We ran r2SCAN+rVV10 on neutral antisite titanium on the zinc sublattice (Ti<sub>Zn</sub>) in zinc orthotitanate in Fd-3m, #227 (28-atom simulation cell) and found that its total spin magnetic moment of the cell is 2 μB and its maximum spin magnetic moment on a single atom is 0.997 μB. When the Ir<sub>3</sub>V (10-10) surface in P6<sub>3</sub>/mmc, #194 (d<sub>slab</sub> = 9.4 Å) is calculated with r2SCAN, the DOS within ~0.2 eV of E<sub>F</sub> is 0.695 states/eV per atom. When Na substituting for Ge in GeS2 in I-42d (1 in 10) is calculated with r2SCAN, the computed largest E<sub>g</sub> near the Fermi energy is 0.973 eV and the computed energy gap between occupied and unoccupied states is 0.973 eV. In experiments on undoped GeS2 (amorphous), the optical gap is 3.2 eV (298 K, approximate). When Co2In3 in P-3m1 is calculated with PBEsol+DMFT, the maximum dynamically screened moment of a d shell in the paramagnetic state is 0.403 μB, the max. instantaneous d moment is 1.432 μB and the QP mass enhancement is 1.674. We ran LDA on a lead-on-tin substitution (Pb<sub>Sn</sub>) (next to 3 Si and 1 Sn) in Sn<sub>5</sub>Ge<sub>7</sub>Si<sub>4</sub> in P3m1, #156 (1 of 15 replaced) (remark: doubtful: it includes the strain energy of another functional's geometry) and found that its substitution energy is 0.69 eV. We ran r2SCAN+SOC on AlSr<sub>2</sub>GeP in P2<sub>1</sub>/m, #11 and found that its harmonic mean of the directional hole effective masses is 0.226 m₀. When the AgPdCaSi<sub>2</sub> (100) surface in I-4m2, #119 (d<sub>slab</sub> = 10.5 Å) is calculated with r2SCAN, the average distance from each atom to its closest neighbor is 2.547 angstrom, the film thickness (nucleus to nucleus) is 8.941 angstrom and the shortest interatomic contact is 2.307 angstrom. When Ba2UCu2Se5 in C2/m is calculated with PBEsol, the a-axis length is 13.93 angstrom, the b-axis length is 4.155 angstrom and the c-axis length is 9.549 angstrom. When a neutral Al vacancy defect (next to 8 Al, 3 Ti and 1 W) in TiNbWAl9 in Cm (36-site supercell) is calculated with r2SCAN, the DOS within ~0.4 eV of E<sub>F</sub> is 0.291 states/eV per atom. When Al<sub>6</sub>Ga<sub>12</sub>O<sub>2</sub>N<sub>13</sub>As<sub>3</sub> in Cm, #8 (pair in the close arrangement) is calculated with r2SCAN+D4, the DOS within ~0.4 eV of E<sub>F</sub> is 0.078 states/eV per atom. We ran LDA on a niobium-on-tungsten substitution (Nb<sub>W</sub>) in WHfC in P31m, #157 (x_Nb = 16.7%) and found that its DOS within ~0.4 eV of E<sub>F</sub> is 0.529 states/eV per atom. When the (11-20) surface of BaMnWO6 in P312 (5.1 Å film) is calculated with LDA+U, the maximum spin magnetic moment on a single atom is 2.704 μB.